Simulation summary

β-Si₃N₄(0001) passivated by 6.0 OH and 6.0 NH per nm², etch step (*N)2(*NH)SiF + HF(g) + NH3(g) → (*N)2SiF2···*NH2 + NH3(g) (HF adding across the Si-N back bond (to *NH), with NH3 as the proton's relay), periodic surface cell, 1.50 nm² in area | RPBE//r²SCAN+rVV10 (remark: not checked against measurements; a proton is already shared or passed in the adsorbed state; the surface is metastable, as it has a lower form) | pre-reaction coadsorption energy of both molecules, negative when bound -0.67 eV